DFT results

With DFT-r2SCAN, we obtain for ScTiSbO6 [P-31c] a root-mean-square displacement of Sc along one axis at 298 K of 0.070 Å, a root-mean-square displacement of Ti along one axis at 298 K of 0.069 Å, a root-mean-square displacement of Sb along one axis at 298 K of 0.058 Å and a root-mean-square displacement of O along one axis at 298 K of 0.072 Å. Calculations on ordered Ge0.5Si0.5 [C2/m, no. 12] with DFT-r2SCAN yield a root-mean-square displacement of Ge along one axis at 298 K of 0.083 Å and a root-mean-square displacement of Si along one axis at 298 K of 0.083 Å.